[LAK on r²SCAN geometries] a-InGaO (In:Ga = 3:1), O atom (bonded to 3 In; to 3 In and 1 Ga without the defect; 3.20 Å from the defect) at an O vacancy (charge +2; the missing O was bonded to 2 In and 2 Ga; nearest metals Ga at 2.2 Å, Ga at 2.3 Å, In at 2.3 Å, In at 2.4 Å and Ga at 3.6 Å) (remark: such values missed their lab check; a learned potential made the glass): ¹⁷O C_Q = 4.39 MHz
[rev-vdW-DF2] HCO adsorbed on Rh(211) precovered with 1.7 (Cp) per nm², 1.78 nm² cell (remark: this method missed its lab check on clean surfaces; the search may have missed a lower arrangement of the layer): ΔE_form with CH4, H2O and H2 gases as the energy reference = 0.99 eV
[r²SCAN+rVV10] slab model of the orthorhombic Pca21 HfO2 (001) surface (free-standing, 6 cation layers), polar axis: c, cell area: 26 Å², H2O uptake: 2 per face per cell, face labels: as-cut polarization (remark: not checked against measurements; the film left that phase as it relaxed, and what it became depends on the search; sensitive to the arrangement of H): ΔE_vac (P+ surface minus P− surface) = -0.45 eV
[CCSD(T)//PBE0-D3(BJ)] the gas-phase reaction NiCl2(NHMe2) → NiCl2 + HNMe2 (remark: the program warned about an electronic state): bond dissociation enthalpy (BDE) at 298 K = 149.8 kJ mol⁻¹
[r²SCAN+rVV10//rev-vdW-DF2] the reaction CpH* → (Cp)* + H* on Si-terminated HfSi(210) (axes b < c < a) (remark: the same calculation in rev-vdW-DF2 missed its lab check; the saddle is mainly another motion than the bond's breaking): reaction barrier measured from the adsorbed reactant = 0.45 eV, apparent activation energy relative to the gas-phase reactant = -0.79 eV
[HISS] Zn_Hf near the a-HfO2/a-InGaZnO4 interface, 2.6 Å from interface 2 in a-HfO2, coordinated by 6 O (remark: one site in one model; a metastable level in HSE06; the same calculation in HSE06 missed its lab check): (-1/-2) charge transition level above the a-InGaZnO4 VBM = 1.86 eV
[DD-PBE0 on HSE06 geometries] Si2N2O (Cmc21), B on Si's site next to F on O's site, charge -1, spin 1/2, about C1 symmetry, nucleus: Si with 1 O at 1.63 Å and 3 N at 1.69 to 1.75 Å, 3.26 Å from the atom with the most spin (remark: this charge is never the stable one): local spin population from Voronoi analysis = 0.022 electrons
[LC-ωPBE-D3(BJ)/SMD//B3LYP-D4 with no outer waters and a literature proton hydration energy] reaction [Ca(H3SiO4)(H2O)6]⁺(aq) ⇌ [Ca(H2SiO4)(H2O)6](aq) + H⁺(aq), ligand, in any protonation state: silicate (remark: the same calculation in ωB97M-V/SMD missed its lab check; the method's mean absolute error on like measurements is 4.1 log units): acid dissociation exponent at 25 °C = 15.4
[HSE06 on r²SCAN+rVV10 geometries] nonpolar orthorhombic Pbcn HfO2 co-doped with 3.12% Y on the cation sublattice and 1.56% H on the anion sublattice, cell and ions relaxed to zero stress, single Hf31YO63H SQS cell (remark: not checked against measurements): relative energy (polar Pca2_1 phase = 0) = 8.3 meV per formula unit
[binary-encounter-Bethe (BEB) theory on G0W0 levels//ωB97X-D3(BJ)] gaseous SnCl2(NEt2), name: dichloro(diethylamido)tin (remark: not checked against measurements): electron energy at which the ionization cross section peaks = 68 eV
[DFT-HSE06] corundum (aluminum(III) oxide), C_{O}-Mg_{Al} pair, charge -1, spin 1, about C1 symmetry, nucleus: Al with 5 O at 1.85 to 1.99 Å and 1 C at 2.07 Å, 2.07 Å from the atom with the most spin (remark: the isotropic part lacks core polarization): aluminum-27 A-tensor principal value closest to zero = 32.0 MHz, principal ²⁷Al hyperfine coupling of second-largest magnitude = 32.3 MHz, largest-magnitude principal component of A(²⁷Al) = 51.0 MHz
[r²SCAN+rVV10] wurtzite-type Al0.67Sc0.33N(0001) capacitor with Ti-terminated TiN(111) electrodes at zero bias, 8 cation planes thick, ordered alloy with zigzag chains of the rarer cation, rock-salt TiN strained to fit the film, single domain, with Mg in place of all the outermost cations at its top interface, polarized toward the top interface, at the interface that the polarization points away from (remark: not checked against measurements; the electrode is strained by up to 5.6%; an interface reacted): height of the first electrode layer above the film's outermost cations = 2.46 Å, buckling Δz of the first electrode plane = 0.08 Å, areal Bader charge density of the nearer half of the electrode = 5.87 e/nm², average net Bader charge of the outermost N in the film = -2.19 e, maximum vertical offset Δz of the film's N from its outermost cations (positive toward the electrode) = 0.85 Å
[B3LYP-D4/C-PCM] first transition state of Sc-O bond breaking in the aqueous etching of Sc2O3 by HF (modeled with the Sc(OH)F(H2O)-OSc(OH)2(H2O) cluster), 3 further explicit waters, etchant at 1 mol/L, a path on which the metal first binds the new group; at this point: Sc-F forms: modulus of the imaginary frequency ωi = 113 cm⁻¹, angle of the bond being formed to the leaving-group bond = 77 degrees
[harmonic transition-state theory on RPBE//rev-vdW-DF2] surface step SiH2I2* → SiH2I* + I* on the Ni termination of δ-Ni2Si(100) (cell axes b < a < c) covered beforehand with 2.9 CH2CHCH2 per nm², A = 1.05 nm² (remark: the barrier may be too high, as the path starts above the reactants' lowest state; the saddle has no imaginary mode on a rigid slab; the layer rearranges into a higher form than its reference, and a lower one may exist; the barrier may be too low, as DFT didn't follow the whole path): log10 γ (reaction probability per gas-phase collision with the surface, no blocking by the layer, 300 °C) = -16.3
[r²SCAN+rVV10] SiMe4 adsorbed on bare hexagonal La2O3(0001), molecularly adsorbed at 0.83 per nm²: net Bader charge of the adsorbate = -0.01 e, adsorbate-induced shift of the vacuum level = -0.19 eV
[DFT-HSE06] monoclinic HfO2(001) on amorphous SiO2, Si atom (bonded to 5 O at 1.66 to 1.80 Å; 2.6 Å from the defect's centre; 0.5 Å into the amorphous SiO2 from the interface) at an O vacancy (charge +2; 2.0 Å into the amorphous SiO2 from the interface) in a stack (remark: one small model of the interface; atoms move off their sites): ground-state Si partial charge from intrinsic atomic orbitals = 1.72 e
[r²SCAN+rVV10] (10-10) face of β-Si3N4, initially adsorbate-free, following HBr uptake of 3.0 molecules/nm², cell area 1.32 nm² (remark: a rebuilt layer, which a real surface needn't reach; from a provisional projection): average Br–Si ICOHP of added Br bonded to 1 Si = -6.77 eV, mean ICOBI per Br–Si bond, added Br with 1 Si neighbours = 0.88
[harmonic transition-state theory on optB88-vdW//rev-vdW-DF2] dissociation of adsorbed MoF5 into adsorbed MoF4 and F on I-covered, Si-terminated tetragonal MoSi2(112) (5.6 I nm⁻²), A = 1.24 nm² (remark: the same calculation in rev-vdW-DF2 missed its lab check on clean surfaces' barriers; the surface itself rearranges; the layer rearranges into a higher form than its reference, and a lower one may exist; the search may have missed a lower arrangement of the layer; may be too fast, as any rise to the separated fragments isn't counted; further bonds break past the saddle): log10(kf/s⁻¹) at 200 °C = 5.0, log10(kf/s⁻¹) at 300 °C = 6.1, log10(kf/s⁻¹) at 400 °C = 6.9, log10 γ (reaction probability per gas-phase collision with the surface, no blocking by the layer, 300 °C) = -2.0
[optB88-vdW//rev-vdW-DF2] reaction Al(N(CH3)2)3* + Ni(tmeda)Cl2* → Al(N(CH3)2)3Cl* + Ni(tmeda)Cl* on Al-terminated Ni2Al3(10-11), tmeda: tetramethylethylenediamine (remark: this method puts whole depositions too far uphill): ΔE of reaction with adsorbates at infinite separation = -0.22 eV
[r²SCAN+rVV10//rev-vdW-DF2] Si2H6* dissociation to 2 SiH3* on Mo3Si(110) (Si-terminated) with a preadsorbed CO coverage of 3.0 nm⁻², A = 1.35 nm² (remark: the same calculation in rev-vdW-DF2 missed its lab check on clean surfaces' barriers): reverse reaction barrier with respect to separately adsorbed products = 0.99 eV, apparent activation energy relative to the gas-phase reactant = -1.72 eV
[LAK on r²SCAN geometries] a-GaZnO (Ga:Zn = 1:2), H atom (of a hydroxyl; nearest O at 0.974 and 2.22 Å; its O has Ga at 1.87 Å (which has 4 O), Zn at 2.08 Å (4 O), Zn at 2.20 Å (4 O)) at interstitial H (charge +1; as a hydroxyl; nearest metals Zn at 2.5 Å, Ga at 2.5 Å, Zn at 2.6 Å, Zn at 2.9 Å and Zn at 3.1 Å) (remark: such values missed their lab check, which had only other elements; a learned potential made the glass): ²H quadrupole coupling constant C_Q = 0.274 MHz, electric field gradient asymmetry parameter = 0.01
[PBEsol + Kubo-Greenwood] amorphous Mo60Si15O25, melt-quenched, atoms at rest (remark: the same calculation in r2SCAN missed its lab check on glasses; a learned potential made the glass): ρ(T → 0) = 225 μΩ-cm
[DFT-HSE06] monoclinic gallium sesquioxide, Zn_{Ga}-Li_{i} pair, charge +1, spin 1/2, on the Ga site with 4 O at a mean 1.84 Å, about C1 symmetry, nucleus: Ga with 4 O at 1.81 to 1.90 Å, 1.9 Å from the atom with the most spin (remark: the isotropic part lacks core polarization): smallest-magnitude principal value of the ⁶⁹Ga hyperfine tensor = -57.6 MHz, middle principal value of A(⁶⁹Ga) by magnitude = -58.5 MHz, gallium-69 hyperfine parameter along the principal axis of strongest coupling = -60.7 MHz
[finite-field PBEsol] Si(110) covered with hydrogen except at the reacting site, those unreacted Si-H bonds that were held in place (8 per cell) around the step SiH2Cl2(g) → SiHCl2* + H* (at two bonded surface atoms (bare Ge and bare Ge)), simulation cell of 1.3 nm² (remark: not checked against measurements; the product may have lower forms; each bond is taken as a local mode): total stretching-mode intensity IIR after the reaction step (surface-normal field) = 42 km/mol
[B2GP-PLYP-D3(BJ)//ωB97X-D3(BJ)] gas-phase dissociative electron attachment e⁻ + Mn(OH)(Me-amd) → Mn(OH) + Me-amd⁻, Me-amd: N,N'-dimethylacetamidinato (remark: not checked against measurements): thermodynamic threshold energy at 0 K = 2.20 eV
[rev-vdW-DF2] CH3C(CH3)O(ads) → CH3C(CH2)O(ads) + H(ads) on the W(110) surface (remark: not checked against measurements): ΔE of reaction with adsorbates at infinite separation = -0.73 eV
[harmonic transition-state theory on optB88-vdW//rev-vdW-DF2] reaction Co(acac)3* → Co(CH3C(O)CHC(CH2)O)(acac)2* + H* on Co/Si-terminated CoSi(100) precovered with 3.8 I per nm², 1.56 nm² cell, acac: acetylacetonate (remark: the same calculation in rev-vdW-DF2 missed its lab check on clean surfaces' barriers; the search may have missed a lower arrangement of the layer; any barrier to entering the layer is left out; may be too fast, as any rise to the separated fragments isn't counted): log10 γ (reaction probability per gas-phase collision with the surface, no blocking by the layer, 300 °C) = -5.9
[HSE06 on r²SCAN geometries] a-InGaO (In:Ga = 2:1), Ga atom (neighbours O at 1.85, 1.86 and 1.88 Å; H at 1.59 Å; nearest metal Ga at 3.04 Å; 1.59 Å from the defect) at an O vacancy with one H 2.7 Å away (charge 0; as H on metal; the missing O was bonded to 2 In and 2 Ga; the metals nearest to the vacant site are In at 1.9 Å, Ga at 2.1 Å, In at 2.2 Å, Ga at 2.5 Å and Ga at 3.6 Å) (remark: not checked against measurements; a learned potential made the glass; this method's Ga and In couplings were 30 to 70% too small in two measured radicals; the isotropic part lacks core polarization; this form is never the stable one in HSE06): isotropic average Tr(A)/3 of the ⁶⁹Ga hyperfine tensor = 65.5 MHz, smallest-magnitude principal value of the ⁶⁹Ga hyperfine tensor = 56.2 MHz, ⁶⁹Ga hyperfine coupling Ayy (intermediate-magnitude principal value) = 56.5 MHz, gallium-69 principal hyperfine parameter A of largest magnitude = 83.7 MHz
[DFT-r2SCAN] Ge at the metal/ceramic-type coincidence boundary joining Cu(111) to the Si-terminated (111) face of 3C-SiC, energetically preferred site, 0.72 nm² of interface per solute atom, 13:9 surface cells matched at 13.9°, mismatch strain of -1.4% and -1.4% taken up by SiC (remark: an idealized interface, with no sites tried inside the SiC): d_min(Ge-Si) at the Ge solute = 2.41 Å, d_min(Ge-Cu) at the Ge solute = 2.51 Å, net atomic charge of the Ge solute (Bader) = -0.31 e, magnetic moment of the Ge solute (Hirshfeld) = 0.00 μ_B, site volume of the Ge solute from Voronoi tessellation = 12.6 Å3
[rev-vdW-DF2] bare Ti(0001) substrate, ordered monolayer of the phosphonic acid C4H11O3P (R-PO(OH)2 → RPO3H* + ½ H2, R = butyl) (remark: not checked against measurements; r2SCAN+rVV10's magnetism here may be an artefact; a small difference, which magnifies errors; at one density or more, without spin, though the layer may be magnetic; at one density or more, a packing that reacted further is lower, so the layer may not last): differential reaction energy per molecule from 3.37 to 3.85 molecules/nm² (negative = favorable) = -3.5 eV
[rev-vdW-DF2] reaction AlI3* + NiCl2* → AlClI3* + NiCl* on the Al-terminated NiAl(100) surface (remark: this method puts whole depositions too far uphill; an adsorbate has partly split): ΔE of reaction with adsorbates at infinite separation = -0.21 eV
[r²SCAN with HSE06 band edges] ordered Mg0.5Zn0.5O (No. 26), Ni_{Zn}, ordered phase of the alloy (remark: a further charge may be stable; this method missed its lab check): most positive stable charge state = 1 e, lowest stable net charge = 0.00 e